Within HSE, an interstitial C atom (C_i) in β-silicon nitride [P6_3/m] (net spin moment: 1 μB for charge +1, 2 μB for charge 0, metastable defect configuration for charge 0) (remark: from an extrapolated curve; such values missed their lab check) is found to have an E(q = 0, Req of q = +1) − E(q = 0, Req of q = 0) of 2.98 eV and a dimensionless Huang–Rhys coupling constant S for the defect relaxing in charge state 0 from its charge +1 geometry of 62. Within HISS, an O vacancy (V_O) in monoclinic zirconia [P2_1/c] (O site surrounded by 4 Zr atoms averaging 2.21 Å away, m_tot(q = 0) = 0 μB, m_tot(q = -1) = 1 μB) (remark: such values missed their lab check) is found to have an E(q = 0, Req of q = -1) − E(q = 0, Req of q = 0) of 0.78 eV, a dimensionless Huang–Rhys coupling constant S for the defect relaxing in charge state 0 from its charge -1 geometry of 16, a 1D effective phonon energy ħΩ, charge 0, 0/-1 CCD of 39 meV and a 1D effective phonon energy ħΩ, charge -1, 0/-1 CCD of 38 meV. Within DD-r2SCAN, Hf-site Ir (Ir_Hf) in monoclinic hafnium oxide (net spin moment: 1 μB for charge -4, 0 μB for charge -5, metastable defect configuration for charge -4) (remark: it has rearranged away from the named sites; one charge is never the lowest (negative U); an unsure charge correction; such values missed their lab check) is found to have an E(q = -4, Req of q = -5) − E(q = -4, Req of q = -4) of 1.16 eV, a dimensionless Huang–Rhys coupling constant S for the defect relaxing in charge state -4 from its charge -5 geometry of 40, a 1D effective phonon energy ħΩ, charge -4, -4/-5 CCD of 24 meV, an E(q = -5, Req of q = -4) − E(q = -5, Req of q = -5) of 1.12 eV, a dimensionless Huang–Rhys coupling constant S for the defect relaxing in charge state -5 from its charge -4 geometry of 39 and a 1D effective phonon energy ħΩ, charge -5, -4/-5 CCD of 24 meV. Within HISS, Si-site Os (Os_Si) in 4H-silicon carbide (at the k site of the Si sublattice, magnetization 1 μB (charge state +1) and 0 μB (charge state 0), metastable geometry in charge state 0) (remark: such values missed their lab check) is found to have an E(q = +1, Req of q = 0) − E(q = +1, Req of q = +1) of 0.27 eV, a dimensionless Huang–Rhys coupling constant S for the defect relaxing in charge state +1 from its charge 0 geometry of 3.3, a 1D effective phonon energy ħΩ, charge +1, +1/0 CCD of 70 meV, an E(q = 0, Req of q = +1) − E(q = 0, Req of q = 0) of 0.27 eV, a dimensionless Huang–Rhys coupling constant S for the defect relaxing in charge state 0 from its charge +1 geometry of 3.3 and a 1D effective phonon energy ħΩ, charge 0, +1/0 CCD of 70 meV. A vacancy of O next to a vacancy of O in beta-Ga2O3 [C2/m] (on the O site with 3 Ga neighbours at a mean 1.91 Å and the O site with 3 Ga neighbours at a mean 1.87 Å, net spin 0 μB at charge +2 and 1 μB at charge +1) was studied in HSE (remark: one charge is never the lowest (negative U); from an extrapolated curve; such values missed their lab check), where its E(q = +1, Req of q = +2) − E(q = +1, Req of q = +1) equals 1.26 eV and its dimensionless Huang–Rhys coupling constant S for the defect relaxing in charge state +1 from its charge +2 geometry equals 55. Re on Ga's site in InGaZnO4 [P2/m] (with its cations ordered, net spin 0 μB at charge +4 and 1 μB at charge +3) was studied in HISS (remark: an unsure charge correction; such values missed their lab check), where its E(q = +4, Req of q = +3) − E(q = +4, Req of q = +4) equals 1.06 eV, its dimensionless Huang–Rhys coupling constant S for the defect relaxing in charge state +4 from its charge +3 geometry equals 45, its 1D effective phonon energy ħΩ, charge +4, +4/+3 CCD equals 19 meV, its E(q = +3, Req of q = +4) − E(q = +3, Req of q = +3) equals 1.17 eV, its dimensionless Huang–Rhys coupling constant S for the defect relaxing in charge state +3 from its charge +4 geometry equals 44 and its 1D effective phonon energy ħΩ, charge +3, +4/+3 CCD equals 23 meV. Within r²SCAN, a substitutional S dopant adjacent to a substitutional Sn dopant (S_Si–Sn_Si) in c-silicon (total spin moment of 0 μB in the +2 charge state and 1 μB in the +1 charge state) (remark: such values missed their lab check) is found to have an E(q = +2, Req of q = +1) − E(q = +2, Req of q = +2) of 0.03 eV, a dimensionless Huang–Rhys coupling constant S for the defect relaxing in charge state +2 from its charge +1 geometry of 1.3, a 1D effective phonon energy ħΩ, charge +2, +2/+1 CCD of 25 meV, an E(q = +1, Req of q = +2) − E(q = +1, Req of q = +1) of 0.03 eV, a dimensionless Huang–Rhys coupling constant S for the defect relaxing in charge state +1 from its charge +2 geometry of 1.3 and a 1D effective phonon energy ħΩ, charge +1, +2/+1 CCD of 23 meV. N-site F (F_N) in wurtzite gallium nitride (total spin moment of 0 μB in the +2 charge state and 1 μB in the +1 charge state) was studied in HISS (remark: one charge is never the lowest (negative U); from an extrapolated curve; such values missed their lab check), where its E(q = +1, Req of q = +2) − E(q = +1, Req of q = +1) equals 1.16 eV. Within HSE, Ge on N's site in wurtzite AlN [P63mc] (net spin 3 μB at charge +2 and 2 μB at charge +1) (remark: such values missed their lab check) is found to have an E(q = +2, Req of q = +1) − E(q = +2, Req of q = +2) of 0.73 eV, a dimensionless Huang–Rhys coupling constant S for the defect relaxing in charge state +2 from its charge +1 geometry of 15, a 1D effective phonon energy ħΩ, charge +2, +2/+1 CCD of 39 meV, an E(q = +1, Req of q = +2) − E(q = +1, Req of q = +1) of 0.77 eV, a dimensionless Huang–Rhys coupling constant S for the defect relaxing in charge state +1 from its charge +2 geometry of 16 and a 1D effective phonon energy ħΩ, charge +1, +2/+1 CCD of 40 meV. Within HISS, C on O's site next to interstitial H in α-quartz SiO2 [P3221] (net spin 1 μB at charge 0 and 0 μB at charge -1) (remark: such values missed their lab check) is found to have an E(q = 0, Req of q = -1) − E(q = 0, Req of q = 0) of 1.21 eV, a dimensionless Huang–Rhys coupling constant S for the defect relaxing in charge state 0 from its charge -1 geometry of 20, a 1D effective phonon energy ħΩ, charge 0, 0/-1 CCD of 51 meV, an E(q = -1, Req of q = 0) − E(q = -1, Req of q = -1) of 1.20 eV, a dimensionless Huang–Rhys coupling constant S for the defect relaxing in charge state -1 from its charge 0 geometry of 19 and a 1D effective phonon energy ħΩ, charge -1, 0/-1 CCD of 53 meV. Within HSE, O-site Se (Se_O) in alpha-alumina [R-3c] (net spin moment: 1 μB for charge +3, 0 μB for charge +2, metastable defect configuration for charge +3) (remark: one charge is never the lowest (negative U); such values missed their lab check) is found to have an E(q = +3, Req of q = +2) − E(q = +3, Req of q = +3) of 1.25 eV, a dimensionless Huang–Rhys coupling constant S for the defect relaxing in charge state +3 from its charge +2 geometry of 27, a 1D effective phonon energy ħΩ, charge +3, +3/+2 CCD of 36 meV, an E(q = +2, Req of q = +3) − E(q = +2, Req of q = +2) of 1.54 eV, a dimensionless Huang–Rhys coupling constant S for the defect relaxing in charge state +2 from its charge +3 geometry of 32 and a 1D effective phonon energy ħΩ, charge +2, +3/+2 CCD of 40 meV. Ga-site Nb (Nb_Ga) in CuAu-type In0.5Ga0.5As (total spin moment of 1 μB in the +1 charge state and 2 μB in the 0 charge state) was studied in DD-r2SCAN (remark: such values missed their lab check), where its E(q = +1, Req of q = 0) − E(q = +1, Req of q = +1) equals 0.12 eV, its dimensionless Huang–Rhys coupling constant S for the defect relaxing in charge state +1 from its charge 0 geometry equals 5.4, its 1D effective phonon energy ħΩ, charge +1, +1/0 CCD equals 20 meV, its E(q = 0, Req of q = +1) − E(q = 0, Req of q = 0) equals 0.11 eV, its dimensionless Huang–Rhys coupling constant S for the defect relaxing in charge state 0 from its charge +1 geometry equals 5.3 and its 1D effective phonon energy ħΩ, charge 0, +1/0 CCD equals 20 meV. Within HSE, a vacancy of O next to a vacancy of O in wurtzite ZnO [P63mc] (net spin 0 μB at charge +2 and 1 μB at charge +1) (remark: one charge is never the lowest (negative U); such values missed their lab check) is found to have an E(q = +2, Req of q = +1) − E(q = +2, Req of q = +2) of 1.16 eV, a dimensionless Huang–Rhys coupling constant S for the defect relaxing in charge state +2 from its charge +1 geometry of 70, a 1D effective phonon energy ħΩ, charge +2, +2/+1 CCD of 14 meV, a 1D effective phonon energy ħΩ, charge +1, +2/+1 CCD of 15 meV and a PL band width W(0 K) for hole capture by the +1 state of 0.40 eV. A substitutional Os dopant (Os_Ge) in diamond-cubic germanium [Fd-3m] (total spin moment of 0 μB in the 0 charge state and 1 μB in the -1 charge state) was studied in HSE (remark: such values missed their lab check), where its E(q = 0, Req of q = -1) − E(q = 0, Req of q = 0) equals 0.12 eV, its dimensionless Huang–Rhys coupling constant S for the defect relaxing in charge state 0 from its charge -1 geometry equals 10, its 1D effective phonon energy ħΩ, charge 0, 0/-1 CCD equals 12 meV, its 1D effective phonon energy ħΩ, charge -1, 0/-1 CCD equals 11 meV and its PL band width W(0 K) for hole capture by the -1 state equals 0.09 eV. Within HSE, Hf on C's site in C [Fd-3m] (net spin 1 μB at charge +1 and 0 μB at charge 0) (remark: such values missed their lab check) is found to have an E(q = +1, Req of q = 0) − E(q = +1, Req of q = +1) of 0.28 eV, a dimensionless Huang–Rhys coupling constant S for the defect relaxing in charge state +1 from its charge 0 geometry of 10, a 1D effective phonon energy ħΩ, charge +1, +1/0 CCD of 28 meV, an E(q = 0, Req of q = +1) − E(q = 0, Req of q = 0) of 0.33 eV, a dimensionless Huang–Rhys coupling constant S for the defect relaxing in charge state 0 from its charge +1 geometry of 11 and a 1D effective phonon energy ħΩ, charge 0, +1/0 CCD of 31 meV.